First-principles data

## a-SiO<sub>2</sub> with 4.1 surface OH sites per nm², band of the rock of CH2 bonded to C and N (mixed with the rock of CH3 bonded to C; the lower in wavenumber of 2 such; 2 modes per cell) at the reacting site before the step O-H* + (O)2Hf(NEtMe)2* → (O)3Hf(NEtMe)* + HNEtMe (earlier: Hf(NEtMe)4 binds at O-H and loses NEtMe as HNEtMe, then the grafted group loses NEtMe as HNEtMe to another O-H), 1.5 nm² cell
r2SCAN+rVV10 results
remark: such values missed their lab check in r2SCAN+rVV10; one small patch, and a learned potential made the glass
min. harmonic freq. in the band: 807 1/cm
highest harmonic frequency in the band: 816 1/cm